When the reaction CCCC* → CCC* + C* on Si-terminated TaSi2(10-12) is calculated with rev-vdW-DF2 (remark: not checked against measurements; the surface itself rearranges), the energy change of the surface reaction, each species adsorbed on its own is 0.56 eV.
We ran PBE0-D3(BJ)//ωB97X-D3(BJ) on gaseous MoMeF4⁻ (triplet, anion of: tetrafluoro(methyl)molybdenum) (remark: the singlet is spin-contaminated, so the true gap is probably about twice this) and found that its Eel(S = 0) − Eel(S = 1) is 0.41 eV.